Computed values

## CaIn$_2$O$_6$Ti in #146, neutral vacancy on the oxygen sublattice ($\mathrm{V_{O}}$) (3-fold site), 40-atom supercell, elemental reference states
DFT-PBEsol results
ΔE$_f$: 4.37 eV

## IrNaS$_2$ in #164, neutral lithium interstitial ($\mathrm{Li_{i}}$), 36-atom supercell, elemental reference states
DFT (LDA) results
remark: doubtful: it includes the strain energy of another functional's geometry
ΔE$_f$: 0.40 eV

## AlCu$_2$Ni in #119, neutral vacancy on the copper sublattice ($\mathrm{V_{Cu}}$) (site 1 of 2), 32-atom supercell, elemental reference states
DFT-PBEsol results
ΔE$_f$: 1.22 eV

## GaSb$_2$Ti$_5$ in #140, neutral vacancy on the antimony sublattice ($\mathrm{V_{Sb}}$), 32-atom supercell, elemental reference states
DFT-HSE06 results
remark: doubtful: it includes the strain energy of another functional's geometry
ΔE$_f$: 4.24 eV

## In2Al3Sb5 in I-4m2, neutral In vacancy, 30-atom cell, from the pure elements
DFT-HSE06 results
remark: doubtful: it includes the strain energy of another functional's geometry
ΔE$_f$: 3.39 eV

## Au3Ag2In in P-6m2, neutral In-on-Ag antisite, 24-atom cell, from the pure elements
DFT-PBEsol results
remark: doubtful
ΔE$_f$: -0.14 eV

## Mg$_9$Pd$_3$Sr in #2, neutral vacancy on the palladium sublattice ($\mathrm{V_{Pd}}$) (next to 8 Mg and 2 Pd), 26-atom supercell, elemental reference states
vdW-DF-cx results
remark: doubtful: it includes the strain energy of another functional's geometry
ΔE$_f$: 2.40 eV

## Mo$_8$Si$_6$TaV in #5, neutral vanadium antisite on the silicon site (next to 8 Mo and 2 Si), 32-atom supercell, elemental reference states
MS-B86bl results
remark: doubtful: it includes the strain energy of another functional's geometry
ΔE$_f$: 1.60 eV